With r2SCAN+rVV10, we obtain for the etch step (*O)2SiF2 + HF(g) + HF(g) → (*O)SiF3 + *OH + HF(g) (HF breaking the Si-O back bond, with a second HF as the proton's relay; once the site has reacted with 1 HF) on amorphous SiO₂ with 1.4 × 10¹⁴ free OH groups/cm² (at the Si atom initially bonded to two F (1.58, 1.58 Å) and two O (1.59, 1.60 Å), 1.60 Å bond cleaved, 1.45 nm² surface cell) (remark: not checked against measurements; a lower adsorbed state, with the proton already passed, may exist; one patch of a glass that a learned potential made; one site of one small amorphous model; the surface is metastable, as it has a lower form) an E(slab with both reactants co-adsorbed) − E(slab) − ΣE(isolated molecules) of -0.96 eV.